When NH3 adsorbed on Co(0001) is calculated with rev-vdW-DF2, the d(N_ads–Co_surf), shortest is 2.08 angstrom and the internal N-H bond length of the adsorbate is 1.02 angstrom.